When CaPd2P2 [I4/mmm] is calculated with r²SCAN+SOC + Boltzmann transport (remark: the same calculation in r2SCAN missed its lab check), the λa at 295 K, electron mean free path from (ρλ)_a/ρph,a is 5.16 nm, the phonon-limited electron mean free path at 295 K along the c axis, calculated as ρλ divided by the phonon-limited resistivity is 8.20 nm, the λe along a (current-weighted, T = 295 K) is 6.39 nm and the current-weighted electron mean free path along the c axis at 295 K is 8.76 nm.
When the gas-phase silylation Ru(acac)2(CO)2 + SiH4 → Ru(SiH3)(acac)(CO)2 + Hacac (Hacac: acetylacetone (enol), acac: acetylacetonate) is calculated with ωB97M-V//ωB97X-D3(BJ), the Eckart tunneling correction factor for the highest transition state at 100 °C is 1.7, the Eckart tunneling correction factor for the highest transition state at 200 °C is 1.4, the Eckart tunneling correction factor for the highest transition state at 300 °C is 1.2 and the Eckart tunneling correction factor for the highest transition state at 400 °C is 1.2.
When the reaction O-H* + BCl3 → O-BCl2* + HCl (first ligand exchange) on low-cristobalite SiO2(101) with 4.9 single silanol groups per square nanometre (1.63 nm² supercell) is calculated with rev-vdW-DF2//r²SCAN+rVV10 (remark: not checked against measurements), the pre-reaction adsorption energy, negative when bound is -0.58 eV and the reaction energy from separated reactants to separated products, best site found is -0.62 eV.
We ran HSE06 on a C interstitial in 4H-SiC [P63mc, #186] (4H polytype, charge 0, spin 1, about Cs symmetry, nucleus: Si with 4 C at 1.78 to 1.88 Å, 1.78 Å from the atom with the most spin, mean of 2 alike) (remark: the isotropic part lacks core polarization) and found that its A_iso(²⁹Si) is -42.2 MHz and its anisotropic ²⁹Si hyperfine constant b (A∥ = a + 2b) is -3.97 MHz.